A Si atom (in Cl5Si2; bonded to 3 Cl and Si) of the adsorbed product of the step Ge-H* + Si2Cl6 → Ge-Si(SiCl3)Cl2* + HCl (SiCl3 = trichlorosilyl) on Ge(100)-(2×1) with the dangling bond of every dimer atom saturated by one H (0.78 nm⁻² coverage) was studied in HSE06 ΔSCF on r2SCAN+rVV10 geometries (remark: its lab check passed, but had no case like this; the product may have lower forms), where its Si 2p3/2 core ionization energy (relative to the vacuum level of the surface with no adsorbate, calibrated using one experimental peak) equals 107.52 eV.
An I atom (bonded to Ga of the surface) of reacted SiH2I2 (split into H2ISi (on As) and I (on Ga)) on bare GaAs (110) substrate (0.74 nm⁻² coverage) was studied in PBEsol ΔSCF on r2SCAN+rVV10 geometries (remark: its lab check passed, but had no case like this; other products may be lower), where its I 3d5/2 core ionization energy (relative to the vacuum level of the surface with no adsorbate, calibrated using one experimental peak) equals 623.94 eV.
An O atom (bonded to 3 Ga; 2.28 Å from the defect) at interstitial H (charge -1; as a hydroxyl; nearest metals Ga at 2.3 Å, Ga at 2.3 Å, Ga at 2.4 Å, Ga at 2.5 Å and Ga at 2.9 Å) in amorphous Ga<sub>2</sub>O<sub>3</sub> was studied in HSE06 on r2SCAN geometries (remark: such values missed their lab check; a learned potential made the glass; metals trap two of the electrons; includes a lasting rearrangement of the glass), where its nuclear quadrupole coupling constant C_Q of ¹⁷O equals 6.53 MHz.
Within r2SCAN+rVV10, a shorted capacitor of wurtzite Al0.86Sc0.14N (0001) between Ti(0001) electrodes (8 cation planes thick, ordered alloy with zigzag chains of the rarer cation, hcp Ti strained to fit the film, single domain, at the interface that the polarization points away from) (remark: not checked against measurements; an interface reacted) is found to have a vertical distance between the outermost film cations and the electrode's surface plane of 2.30 angstrom, a buckling of the first electrode layer of 0.44 angstrom, an electrode Bader charge (half nearest the interface) of 12.33 e/nm², a mean Bader charge on the outermost nitrogen atoms of the film of -2.16 e and a signed distance from the film's outermost cation plane to its outermost nitrogen atom (outward positive) of 3.59 angstrom.
Within HISS, a Ga vacancy near the interface of pseudomorphic Al0.5Ga0.5N on GaN(0001) (4.2 Å into the GaN from interface 2, the N face, (000-1), of GaN against Al0.5Ga0.5N, at a site bonded to 4 N) (remark: one site in one model; a metastable level in HSE06; the defect moves or rebonds away from this site; a broken-symmetry spin state; the same calculation in HSE06 missed its lab check) is found to have an energy of the +2/+1 transition level relative to the valence-band edge of GaN of 0.31 eV.
Within LAK on r2SCAN geometries, an O atom (bonded to 2 Ga and 1 Zn; 3.21 Å from the defect) at an O vacancy with one H 2.1 Å away (charge -1; as H on metal; the missing O was bonded to 3 Ga; the metals nearest to the vacant site are Ga at 1.5 Å, Ga at 1.6 Å, Ga at 2.1 Å, Ga at 3.2 Å and Zn at 3.3 Å) in Ga-Zn-O in the amorphous phase (Ga:Zn at. ratio 5:1) (remark: such values missed their lab check; a learned potential made the glass; metals trap two of the electrons) is found to have a nuclear quadrupole coupling constant C_Q of ¹⁷O of -4.79 MHz.
Within LAK on r2SCAN geometries, an O atom (bonded to 2 In and 2 Zn; 3.80 Å from the defect) at interstitial H (charge -1; as H on metal; nearest metals In at 1.8 Å, In at 1.9 Å, Zn at 2.9 Å, In at 3.0 Å and In at 3.2 Å) in In-Zn-O in the amorphous phase (In:Zn at. ratio 2:1) (remark: such values missed their lab check; a learned potential made the glass; usually not the lowest form at this charge) is found to have a nuclear quadrupole coupling constant C_Q of ¹⁷O of -2.24 MHz.
An O atom (bonded to 1 In and 2 Ga; 2.84 Å from the defect) at an O vacancy holding one H (charge +1; as H on metal; the missing O was bonded to 1 In and 3 Ga; nearest metals Ga at 1.9 Å, Ga at 2.1 Å, Ga at 2.5 Å, In at 2.5 Å and Ga at 3.2 Å) in amorphous oxide with a metal composition of In:Ga:Zn = 1:4:1 was studied in DFT-r2SCAN (remark: not checked against measurements; a learned potential made the glass; without the cell's charged background, about 0.2 eV higher per unit of positive charge; with the core hole its sign may differ), where its initial-state ΔBE(O 1s) vs. the O mean in the defect-free film equals 0.11 eV and its initial-state ΔBE(O 1s) vs. the same atom without the defect equals 0.12 eV.